Calculated properties

With r2SCAN, we obtain for LaBN₂(11̄0) surface (P1̄, triclinic) (half a plane of N termination above B, from the bulk band edges) an electron affinity χ of 1.86 eV.
Calculations on antiperovskite Ba₃SnO(100) surface (BaSn termination above Ba₂O and, on the other side, Ba₂O termination above BaSn) with r²SCAN+rVV10 yield an averaged surface energy E_surf of 0.77 J/m^2 and an average of the principal surface stresses (mean of both faces, tension positive) of 0.8 N/m.
Calculations on the (001) surface of BiMoO4F (C2/m) (ending in Bi over O2F) with r2SCAN yield an out-of-plane displacement of outer bismuth atoms (positive away from the slab centre) of -0.09 angstrom.
With r2SCAN, we obtain for ZnAlAsSe(112̄0) surface (R3m, rhombohedral) (ZnAlAsSe termination above ZnAlAsSe) an out-of-plane displacement of outer zinc atoms (positive away from the slab centre) of -0.47 angstrom, an out-of-plane displacement of outer aluminum atoms (positive away from the slab centre) of -0.50 angstrom, an out-of-plane displacement of outer arsenic atoms (positive away from the slab centre) of 0.25 angstrom and an out-of-plane displacement of outer selenium atoms (positive away from the slab centre) of 0.11 angstrom.
With r²SCAN+rVV10 with HSE06 band edges, we obtain for a sulfur-on-antimony antisite defect in chalcostibite CuSbS₂ (under the most favorable growth conditions for the defect) a formation energy in the +1 charge state with the Fermi level at the valence band maximum of 1.99 eV and a formation energy in the -1 charge state with the Fermi level at the valence band maximum of 2.99 eV.
Calculations on interstitial H in aragonite CaCO3 (Pnma) (in the growth that favours it most) with r²SCAN with HSE06 band edges yield a formation energy in the +1 charge state with the Fermi level at the valence band maximum of -1.37 eV and a formation energy in the -1 charge state with the Fermi level at the valence band maximum of 5.90 eV.
Calculations on Cu₃Nb(PO₄)₄(010) surface (Pm, monoclinic) (2 O termination above Cu₂P₂O₄) with r2SCAN yield an electron work function of 7.95 eV.
With r²SCAN+U, we obtain for PdCrSbO₆(100) surface (P4₂nm, tetragonal) (3 O termination above PdCrSb, from the bulk band edges) an ionization energy of 7.22 eV.
Calculations on chalcopyrite CaGeN₂(101) surface (half a plane of N termination above Ca) with r2SCAN yield a height of occupied surface states above the valence-band maximum (VBM) of 0.42 eV, an offset of the empty surface band minimum below the bulk CBM of 1.45 eV and a mean in-plane tensile surface stress of 0.2 N/m.
Calculations on a sulfur-on-phosphorus substitution in Cu₄SnP₁₀ (R3m, rhombohedral) (9b site (0.16, 0.84, 0.83), under growth conditions most favorable to the defect) with r²SCAN with HSE06 band edges yield a formation energy in the +1 charge state with the Fermi level at the valence band maximum of 0.06 eV, a formation energy in the 0 charge state with the Fermi level at the valence band maximum of 1.09 eV and a formation energy in the -1 charge state with the Fermi level at the valence band maximum of 2.92 eV.
With r²SCAN with HSE06 band edges, we obtain for a vanadium-on-gallium substitution in CdGaAsS (R3m, rhombohedral) (under the most favorable growth conditions for the defect) (remark: further charges may be stable) a defect formation enthalpy with the Fermi energy at midgap of 1.13 eV.
Calculations on an aluminum-on-magnesium substitution in SrMg₃TiN₄ (I4₁/a, tetragonal) (Wyckoff position 16f (0.02, 0.41, 0.06)) with HSE06 yield a transition level ε(+1/0) measured from the VBM of 3.22 eV, a transition level ε(+1/0) measured down from the CBM of 0.37 eV, a transition level ε(0/-1) measured from the VBM of 3.43 eV and a transition level ε(0/-1) measured down from the CBM of 0.17 eV.